DFT results

optB88-vdW run on ZrPb2O2Se2 (I4/mmm), uniaxially strained by +3% along [110] finished: average electron effective mass = 0.29 m0
optB88-vdW run on ordered LiAlSe0.5S1.5 (P1), ordered P1 structure with 58% unlike-atom pairs finished: average electron effective mass = 0.31 m0
r2SCAN run on GaAl4AsSb4 (Imm2), at 4 GPa finished: average electron effective mass = 0.18 m0
r2SCAN+D3(BJ) run on C16H4Cl4N4 (P-1), external pressure of 0.5 GPa (remark: doubtful: the cell isn't fully relaxed) finished: average electron effective mass = 3.05 m0